formula, symmetry, functional, cell volume per atom [Å³/atom]
K2PdSe10, Pbam, PBE+D3, 28.1